## anti-CdI2-type Ti2O (10-10) in P-3m1, 15.3 Å film
DFT-PBEsol results
DOS within ~0.2 eV of EF: 0.921 states/eV per atom